First-principles data

Compound & Space group & Case & Functional & Remark & E_f [eV per atom] \\
\hline
tetragonal Sc2SmO4Cl & #123 & - & DFT-r2SCAN & - & -3.32 \\
trigonal Zn4Cd2SeTe5 & #156 & - & vdW-DF-C09 & - & -0.30 \\
orthorhombic Ba3C & #67 & - & r²SCAN+D3(BJ) & - & 0.46 \\
orthorhombic AgAuLa2Mg4 & #38 & Amm2 atomic arrangement with 44% mixed pairs & DFT-PBEsol & - & -0.37 \\
cubic SnAuAg & #216 & - & PET-OMat-S (machine-learned potential) & - & -0.09 \\
SnGe3Se4 & I4/mmm & - & PET-OMat-S (machine-learned potential) & - & -0.24 \\
tetragonal GaNi2W & #123 & - & DFT-PBEsol & - & -0.20 \\
Tl2Cu2SnSe4 & C2/m & - & DFT-PBEsol & - & -0.32 \\
monoclinic GaAlSSe2 & #9 & - & DFT-HSE06 & - & -0.88 \\
cubic SnAlZr6C2 & #225 & - & DFT-r2SCAN & - & -0.65 \\
tetragonal MoW4Ge3 & #140 & - & DFT-HSE06 & - & 0.15 \\
Zn3TlInSe6 & R3 & - & DFT-PBEsol & - & -0.49 \\
AlB5N3P3 & Amm2 & - & OFR2 & doubtful: it includes the strain energy of another functional's geometry & -0.20 \\
monoclinic C8H6Se2 & #14 & - & r²SCAN+D3(BJ)-ATM & - & 0.09 \\
CdWN2 & P63/mmc & - & r²SCAN+SOC & - & -0.16 \\
tetragonal Ga2InZn3Rh8Ti2 & #139 & - & DFT (LDA) & doubtful: it includes the strain energy of another functional's geometry & -0.68 \\
trigonal CoMoTi & #156 & - & mBEEF & doubtful: it includes the strain energy of another functional's geometry & 0.19 \\
rhombohedral Au2Zr2C & #166 & - & DFT-r2SCAN & - & -0.69 \\
tetragonal TaBa2GeO6 & #123 & - & LAK & doubtful: it includes the strain energy of another functional's geometry & -2.83 \\
tetragonal NbNaCs2OH5 & #107 & - & DFT-r2SCAN & - & -0.61 \\
rhombohedral InCs3F4 & #160 & - & SevenNet-l3i5 (machine-learned potential) & - & -2.49 \\
tetragonal AlInZrTa & #99 & - & DFT-PBEsol & - & -0.21 \\
tetragonal Ta2LaGe2 & #139 & - & DFT-r2SCAN & - & -0.60 \\
tetragonal MoAlZrN3 & #107 & - & MACE-MPA-0 (machine-learned potential) & - & -0.96 \\
orthorhombic VHfN2 & #59 & - & DFT-PBEsol & not the ground state; doubtful & -1.54 \\
Sr3VN3 & Cmcm & - & DFT-r2SCAN & - & -1.13 \\
trigonal Zn2Ag2Sr3P4 & #164 & - & optPBE-vdW & - & -0.76 \\
tetragonal Ni2Fe5Mn & #123 & - & DFT-PBEsol & - & 0.11 \\
orthorhombic NiRu3MoSi7 & #25 & - & DFT-r2SCAN & - & -0.26 \\
tetragonal Ni2Co2GeSi & #123 & - & DFT-PBEsol & - & -0.22 \\
tetragonal AlZn5Ag2 & #139 & starting from the I4mm structure & RPA@r²SCAN & - & 0.01 \\
tetragonal Cd2Ba2AsSbF2 & #99 & - & optB88-vdW & doubtful: it includes the strain energy of another functional's geometry & -2.04 \\